Computed values

1. Ag2Au2As3PO8 (Pm): OFR2 (remark: doubtful: it includes the strain energy of another functional's geometry) mixing energy relative to AgAuP2O4 and AgAuAs2O4 in the Pm structure 5.302 meV per atom